Task: estimate the ωB97X-D3(BJ) result for gaseous TaF4(SMe)⁺ (doublet, cation of: tetrafluoro(methanethiolato)tantalum).
Answer: zero-point energy correction 1.302 eV

Q: What does ωB97X-D3(BJ) give for gaseous SF3⁻ (singlet, anion of: sulfur trifluoride)?
A: The zero-point energy correction is 0.165 eV.

Q: What does ωB97X-D3(BJ) give for gaseous ZnS⁻ (doublet, anion of: zinc monosulfide)?
A: The zero-point energy correction is 0.025 eV and the harm. freq. is 409 cm-1.

Task: estimate the ωB97X-D3(BJ) result for gaseous WF3⁻ (triplet, anion of: tungsten trifluoride).
Answer: zero-point energy correction 0.138 eV

Task: estimate the ωB97X-D3(BJ) result for gaseous Hf(NCO)3⁻ (singlet, anion of: tris(isocyanato)hafnium).
Answer: zero-point energy correction 1.039 eV

Q: What does ωB97X-D3(BJ) give for gaseous V(NH2)3⁺ (doublet, cation of: triamidovanadium)?
A: The zero-point energy correction is 2.092 eV.

Task: estimate the ωB97X-D3(BJ) result for gaseous tBuBr⁻ (doublet, in loosely held pieces, anion of: tert-butyl bromide).
Answer: zero-point energy correction 3.211 eV

Task: estimate the ωB97X-D3(BJ) result for gaseous GaHMe2⁻ (doublet, anion of: hydridodimethylgallium) (remark: the ion is at best metastable).
Answer: zero-point energy correction 2.066 eV

Q: What does ωB97X-D3(BJ) give for gaseous BHI2⁻ (doublet, anion of: diiodoborane)?
A: The zero-point energy correction is 0.320 eV.

Q: What does ωB97X-D3(BJ) give for gaseous TaCl3I (name: trichloroiodotantalum)?
A: The zero-point energy correction is 0.117 eV, the lowest harmonic wavenumber ν̃_min is 55 cm-1 and the highest harmonic vibrational frequency is 417 cm-1.

Task: estimate the ωB97X-D3(BJ) result for gaseous AlMe(CF3) (name: methyl(trifluoromethyl)aluminium).
Answer: zero-point energy correction 1.325 eV

Task: estimate the ωB97X-D3(BJ) result for gaseous CClI (name: chloroiodomethylene).
Answer: zero-point energy correction 0.101 eV

Q: What does ωB97X-D3(BJ) give for gaseous Ga(AsH3)⁻ (triplet, anion of: (arsine)gallium)?
A: The zero-point energy correction is 0.594 eV, the lowest harmonic wavenumber ν̃_min is 129 cm-1 and the highest harmonic vibrational frequency is 2101 cm-1.

Q: What does ωB97X-D3(BJ) give for gaseous GeF4(NHMe2)⁺ (doublet, in loosely held pieces, cation of: (dimethylamine)tetrafluorogermanium)?
A: The zero-point energy correction is 2.758 eV.

Task: estimate the ωB97X-D3(BJ) result for gaseous AcOEt (name: ethyl acetate).
Answer: zero-point energy correction 3.236 eV

Q: What does ωB97X-D3(BJ) give for gaseous SnH2(CF3)⁻ (singlet, anion of: dihydrido(trifluoromethyl)tin)?
A: The zero-point energy correction is 0.665 eV, the lowest harmonic wavenumber ν̃_min is 98 cm-1 and the highest harmonic vibrational frequency is 1663 cm-1.

Task: estimate the ωB97X-D3(BJ) result for gaseous ZnMe(OSiH3)⁺ (doublet, cation of: methyl(siloxo)zinc).
Answer: zero-point energy correction 1.693 eV

Task: estimate the ωB97X-D3(BJ) result for gaseous C6F14⁻ (doublet, much stretched, anion of: perfluorohexane).
Answer: zero-point energy correction 2.047 eV

Task: estimate the ωB97X-D3(BJ) result for gaseous InMe2F⁺ (doublet, cation of: fluorodimethylindium).
Answer: zero-point energy correction 1.948 eV

Task: estimate the ωB97X-D3(BJ) result for gaseous MoOClBr⁻ (doublet, anion of: bromochlorooxomolybdenum).
Answer: zero-point energy correction 0.128 eV

Task: estimate the ωB97X-D3(BJ) result for gaseous SnCl(OH)3 (name: chlorotrihydroxotin).
Answer: zero-point energy correction 1.117 eV, lowest harmonic wavenumber ν̃_min 88 cm-1 and highest harmonic vibrational frequency 3890 cm-1

Q: What does ωB97X-D3(BJ) give for gaseous IrCp(py)⁺ (doublet, rearranged, cation of: (cyclopentadienyl)(pyridine)iridium)?
A: The zero-point energy correction is 4.822 eV.

Task: estimate the ωB97X-D3(BJ) result for gaseous Hf(OMe) (name: methoxohafnium).
Answer: zero-point energy correction 1.124 eV, lowest harmonic wavenumber ν̃_min 112 cm-1 and highest harmonic vibrational frequency 3126 cm-1

Q: What does ωB97X-D3(BJ) give for gaseous Ta(iPr)Cl4 (name: tetrachloro(isopropyl)tantalum)?
A: The zero-point energy correction is 2.697 eV.